{"formula": "monoclinic C4H10ONBr", "sg": "#14", "xc": "r²SCAN+rVV10", "rigidity modulus [GPa]": 7, "Young's modulus [GPa]": 18}
{"formula": "orthorhombic Nb3N", "sg": "#62", "case": "(031) facet", "xc": "DFT-LDA", "vacuum work function [eV]": 4.35}
{"formula": "Ba16HfZr12Ti3O48", "sg": "I4mm", "case": "(001) surface", "xc": "r2SCAN meta-GGA", "surface energy γ [J m⁻²]": 1.16}
{"formula": "orthorhombic K3Au5In", "sg": "#74", "case": "(101) facet", "xc": "the study of adsorption in HSE06 (starting from r²SCAN's structures)", "DFT-HSE06 adsorption energy of atomic hydrogen [eV]": -0.54}
{"formula": "orthorhombic Sc4Bi3Te", "sg": "#65", "case": "N at an interstitial site", "xc": "r²SCAN+rVV10", "ΔV_rel(N_i) [Å^3]": 13.0, "M_tot(host cell + one N atom) − M_tot(host cell) [μB]": 0.00}
{"formula": "monoclinic Cu2Al2Se3S", "sg": "#5", "xc": "r2SCAN meta-GGA", "mass density [g/cm^3]": 4.50, "energy relative to competing phases [meV atom⁻¹]": 4, "atomization energy per atom [eV per atom]": 3.99}
{"formula": "orthorhombic AgNiF3", "sg": "#63", "xc": "r2SCAN meta-GGA", "E_f [eV per atom]": -1.83}
{"formula": "orthorhombic La3Co", "sg": "#62", "case": "Be at an interstitial site", "xc": "r2SCAN meta-GGA", "remark": "with one Co atom pushed out of its site", "ΔV_rel(Be_i) [Å^3]": 11.8}
{"formula": "Cu7Ga", "sg": "Fm-3m", "xc": "r2SCAN meta-GGA", "incompressibility [GPa]": 156}
{"formula": "rhombohedral Be15VS16", "sg": "#160", "xc": "r2SCAN meta-GGA", "remark": "the magnetic order is undecided", "total magnetic moment per atom [μB/atom]": 0.09}
{"formula": "NaRe2O6", "sg": "Fm-3m", "xc": "r2SCAN meta-GGA", "incompressibility [GPa]": 251}
{"formula": "rhombohedral Ho6NpO12", "sg": "#148", "xc": "r2SCAN meta-GGA", "remark": "4f moments left out; the magnetic order is undecided", "total magnetic moment per atom [μB/atom]": 0.05}
{"formula": "NbGaGe", "sg": "Cmcm", "xc": "r2SCAN meta-GGA", "mass density [g/cm^3]": 8.00, "energy relative to competing phases [meV atom⁻¹]": 13, "atomization energy per atom [eV per atom]": 4.74, "density of states at the Fermi energy [per eV per atom]": 0.24}
{"formula": "hexagonal Mn10Pb3Sn3", "sg": "#189", "case": "(10-11) facet", "xc": "r2SCAN meta-GGA", "remark": "perhaps lowered by a distortion", "surface energy γ [J m⁻²]": 0.60}
{"formula": "HfZrN", "sg": "Pmn21", "xc": "r2SCAN meta-GGA", "mass density [g/cm^3]": 10.00, "energy relative to competing phases [meV atom⁻¹]": 2, "atomization energy per atom [eV per atom]": 7.01, "density of states at the Fermi energy [per eV per atom]": 0.42}
{"formula": "Be4Te3Se", "sg": "P-4m2", "xc": "HSE06 hybrid DFT", "calculated direct gap E_g^dir [eV]": 2.60}
{"formula": "monoclinic ordered Ga0.75Al0.25N", "sg": "#6", "case": "(001) facet", "xc": "band alignment in G0W0 (on r²SCAN's bands)", "ionization energy (G0W0) [eV]": 7.19, "electron affinity from one-shot GW [eV]": 3.07, "CBM energy above the H⁺/H₂ redox level at pH 7 (G₀W₀) [eV]": 0.95, "G0W0 driving force for oxygen evolution at pH 7 [eV]": 1.93, "limiting overpotential available for splitting neutral water at the most stable facet from one-shot GW [eV]": 0.95}
{"formula": "monoclinic AgAu5", "sg": "#12", "case": "(001) facet", "xc": "r2SCAN meta-GGA", "remark": "on the AgAu2 side of (001), next to Au", "DFT-r2SCAN reaction barrier for H2 dissociation starting from the free molecule and clean surface [eV]": 0.87, "r2SCAN saddle-point energy for H2 dissociation [eV]": 0.87}
{"formula": "Ni3PdSi4", "sg": "P21/m", "case": "(011) surface, no spin", "xc": "r2SCAN meta-GGA", "vacuum work function [eV]": 4.70}
{"formula": "orthorhombic GdCrO3", "sg": "#62", "xc": "r2SCAN meta-GGA", "rigidity modulus [GPa]": 102, "Young's modulus [GPa]": 261}
{"formula": "Sc5SnTe5", "sg": "C2/m", "xc": "r²SCAN+rVV10", "degree of elongation of the equilibrium particle shape": 1.07, "Wulff shape flatness": 1.08, "surface area fraction of the dominant form on the equilibrium crystal shape [%]": 34, "weighted surface energy of the Wulff shape [J m⁻²]": 0.60, "energy of formation for a particle 5 nanometres in size [eV per atom]": -1.145, "particle sphericity from the Wulff construction": 0.83}
{"formula": "rhombohedral Y6TeO12", "sg": "#148", "case": "(0001) facet", "xc": "r²SCAN+rVV10", "surface energy γ [J m⁻²]": 1.14}
{"formula": "Sc2Nb3Si3", "sg": "Amm2", "case": "(100) surface", "xc": "r²SCAN+rVV10", "surface energy γ [J m⁻²]": 2.22}
{"formula": "orthorhombic Sc3CoC4", "sg": "#71", "case": "(100) facet", "xc": "r²SCAN+rVV10", "surface energy γ [J m⁻²]": 2.52}